{"formula": "orthorhombic Au1 Cu1 Sn2", "sg": "No. 51", "case": "+1.5% shear strain between [100] and [001]", "xc": "PBEsol", "density of states within about 0.2 eV of the Fermi level [states/eV per atom]": 0.350, "energy relative to the unstrained cell [meV/atom]": 0.546, "shear stress [GPa]": 0.562}